[Ce(C₂H₆O₂)(H₂O)₆]3+ cation in aqueous media, distorted square antiprismatic, doublet, ligand bound by 2 alcohol OH, protonated at coordinated alcohol O ×2; ligand, in any protonation state: ethylene glycol
functional: B3LYP-D4/C-PCM with no outer waters
shortest bond length from Ce to the ligand's alcohol OH: 2.576 Å
longest bond length from Ce to the ligand's alcohol OH: 2.607 Å
shortest cerium–water bond length: 2.547 Å
longest Ce–O(H2O) bond: 2.578 Å